Computed values

Within rev-vdW-DF2, the band of the O-H stretch of OH bonded to Hf (the 3rd highest in wavenumber of 3 such; one mode per cell) at the reacting site before the step Hf-O-H* + AlMe3 → Hf-O-AlMe2* + CH4 (earlier: HfCl4 binds at O-H and loses Cl as HCl, then H2O replaces the grafted group's Cl with OH, releasing HCl (three times)) on SiO2(101) (α-cristobalite, 4.9 single silanols/nm²) (lateral cell size 1.6 nm²) is found to have a mean bond distance of the stretching bonds of 0.973 Å.